Co$_2$Si (Pnma, orthorhombic), randomly located cobalt vacancy defects (V_Co), 12.0 per 100 lattice sites, i.e. 18% of the Co sublattice, ferromagnetic initialization, static lattice, directionally averaged by PBEsol + Kubo-Greenwood (remark: may be somewhat high, as the method gives the perfect crystal a resistivity too; the host has few or slow carriers, so it may be off severalfold; any ferromagnetism of this host is weak, and may not be real; a cell changed shape, which a film might not allow) → single-spin-channel residual resistivity ρ$_0$ (spin parallel to the initial magnetisation) 340 micro-ohm cm, residual resistivity ρ_↓ of the spin channel antiparallel to the initial magnetic moments 390 micro-ohm cm